Computed values

| Compound | Symmetry | System | observed | Functional | Remark | Result |
|---|---|---|---|---|---|---|
| Cd2Pb2P3Sb | C2 | - | - | r2SCAN | - | V/N 29.2 Å³ per atom |
| AuPd$_3$P$_8$ | R$\bar{3}$, #148 | point defect $\mathrm{Au_{Pd}}^{0}$, 24-atom cell, chemical potentials of the pure elements | - | PET-OMAD-S (machine-learned potential) | - | energy of formation 1.21 eV |
| Al8Si | I4/mmm | - | - | HSE06 | doubtful | D(E) averaged from about 0.2 eV below to about 0.2 eV above E$_F$ 0.367 states/eV per atom |
| Cu$_3$Ca | R$\bar{3}$m, #166 | (11$\bar{2}$0)-oriented surface, 4.1 Å slab | - | PBEsol | doubtful | D(E) averaged from about 0.2 eV below to about 0.2 eV above E$_F$ 0.363 states/eV per atom |
| silicon carbide | P3m1, #156 | point defect $\mathrm{S_{C}}$ (site 2 of 5), 1 of 20 replaced | undoped SiC (phase not stated): band gap = 2.3 eV (298 K, one of two polymorphs) | HSE06 | doubtful: the cell, or its vacuum, may be too small for this result | calculated widest band gap in the vicinity of the Fermi level 0.845 eV; calculated HOMO-LUMO gap 0.845 eV |
| BiTl$_5$Te$_4$ | - | (110) thin film, with a thickness of about 9 Å, orientation given in the ordered crystal's own axes | - | HSE06 | - | CBM depth below vacuum 3.47 eV |
| Fe3Co2Pt4 | C2/m | - | - | MACE-MPA-0 (machine-learned potential) | - | V/N 13.7 Å³ per atom |
| GaCuTa$_4$ | P4/mcc, #124 | point defect $\mathrm{Ta_{Cu}}^{0}$, 24-atom cell, chemical potentials of the pure elements | - | HSE06 | doubtful: it includes the strain energy of another functional's geometry | energy of formation 1.50 eV |
| BaCrO4 | Cmcm | (001) surface, 11.9 Å film | bulk BaCrO4 (Pnma): band gap = 2.63 eV | HSE06 | - | calculated minimum direct energy gap 4.046 eV |
| Pb$_5$S$_3$Se$_2$ | I4/mmm, #139 | (110)-oriented surface, 6.0 Å slab | - | HSE06 | - | surface energy 0.09 J/m2 |
| Al$_5$InAs$_6$ | C2, #5 | point defect $\mathrm{Cd_{In}}$, 1 of 4 replaced | - | r2SCAN | doubtful | energy of substitution 1.16 eV |
| Mo$_{10}$Ta | C2/m, #12 | - | - | r2SCAN+D3(BJ)-ATM | - | D(E) averaged from about 0.4 eV below to about 0.4 eV above E$_F$ 0.537 states/eV per atom |
| Co$_3$W | I4/mmm, #139 | (100)-oriented surface, 3.6 Å slab | - | r2SCAN | - | D(E) averaged from about 0.2 eV below to about 0.2 eV above E$_F$ 0.754 states/eV per atom; spin polarization ratio near the Fermi energy -27.47 %; highest spin magnetic moment among all atomic sites 1.852 μB |
| Ga$_3$InP$_2$As$_2$ | R3m, #160 | point defect $\mathrm{Ga_{P}}^{0}$ (site 3 of 4), 48-atom cell, chemical potentials of the pure elements | - | r2SCAN+D4 | doubtful: it includes the strain energy of another functional's geometry | energy of formation 2.51 eV |
| NbAuS$_3$ | Cmcm, #63 | point defect $\mathrm{S_{i}}^{0}$, 30-atom cell, chemical potentials of the pure elements | - | PBEsol | - | energy of formation 1.87 eV |
| AlScY$_6$N$_8$ | R$\bar{3}$m, #166 | point defect $\mathrm{V_{N}}^{0}$ (site 1 of 4), simulation box of 48 atoms | - | r2SCAN | - | calculated widest band gap in the vicinity of the Fermi level 0.775 eV; calculated HOMO-LUMO gap 0.000 eV |